Calculated properties

PBE gives a neutral v<sub>In</sub> center in InMo<sub>6</sub>As (Pm-3) (supercell of 32 atoms) an electronic density of states near the Fermi level (within about 0.4 eV) of 0.556 states/eV per atom. PBEsol gives a neutral As vacancy in In3AsSb2 (P3m1) (24-atom cell) (remark: doubtful) an electronic density of states near the Fermi level (within about 0.4 eV) of 0.203 states/eV per atom. revPBE gives a neutral W<sub>Ta</sub> center (site 1 of 2) in MoWTa<sub>2</sub>C<sub>4</sub> (Amm2) (supercell of 24 atoms) an electronic density of states near the Fermi level (within about 0.4 eV) of 0.480 states/eV per atom. LDA predicts that Sn substituting for Al in fluorite-type Al2Cu (Fm-3m) (1 in 16) has an electronic density of states near the Fermi level (within about 0.4 eV) of 0.279 states/eV per atom. PBEsol predicts that a neutral v<sub>W</sub> center in ReWO<sub>6</sub> (P4/mmm) (supercell of 32 atoms) (remark: doubtful) has an electronic density of states near the Fermi level (within about 0.4 eV) of 0.368 states/eV per atom. PBE predicts that a Ge<sub>Sb</sub> center in gray antimony (Sb) (12.5% Ge doping) (remark: doubtful) has an electronic density of states near the Fermi level (within about 0.4 eV) of 0.318 states/eV per atom. PBEsol gives a Ni<sub>Pt</sub> center in Al<sub>3</sub>Pt<sub>2</sub> (P-3m1) (1 of 12 replaced) an electronic density of states near the Fermi level (within about 0.4 eV) of 0.197 states/eV per atom. r2SCAN predicts that a neutral v<sub>N</sub> center in WTaCN (Pmm2) (supercell of 32 atoms) (remark: doubtful) has an electronic density of states near the Fermi level (within about 0.4 eV) of 0.144 states/eV per atom. PBEsol predicts that a neutral W<sub>Mo</sub> center in MoW<sub>2</sub> (P-3m1) (supercell of 27 atoms) has an electronic density of states near the Fermi level (within about 0.4 eV) of 0.516 states/eV per atom. PBE predicts that the WN (10-10) surface (P6<sub>3</sub>mc) (t<sub>film</sub> = 5.0 Å) (remark: doubtful) has an electronic density of states near the Fermi level (within about 0.4 eV) of 0.790 states/eV per atom. r2SCAN predicts that ThB<sub>6</sub> (Pm-3m) (remark: doubtful: the k-mesh, or the interpolation on it, may be too coarse) has an electronic density of states near the Fermi level (within about 0.4 eV) of 0.243 states/eV per atom. PBEsol gives a neutral P<sub>i</sub> center in WP (P-6m2) (supercell of 36 atoms) an electronic density of states near the Fermi level (within about 0.4 eV) of 0.409 states/eV per atom. r2SCAN predicts that a Ta<sub>Nb</sub> center in NbSi<sub>2</sub> (P3<sub>1</sub>12) (1 of 9 replaced) has an electronic density of states near the Fermi level (within about 0.4 eV) of 0.299 states/eV per atom. SCAN predicts that HfWSn2Si4O16 (P-4m2) has an electronic density of states near the Fermi level (within about 0.4 eV) of 0.178 states/eV per atom. PBE gives Pt<sub>2</sub>LaSi (R-3m) an electronic density of states near the Fermi level (within about 0.4 eV) of 0.483 states/eV per atom. PBE gives a Zr<sub>Ti</sub> center (6-fold site) in Al<sub>2</sub>W<sub>3</sub>Ti<sub>3</sub>C<sub>4</sub> (P-3m1) (16.7% Zr doping) an electronic density of states near the Fermi level (within about 0.4 eV) of 0.410 states/eV per atom.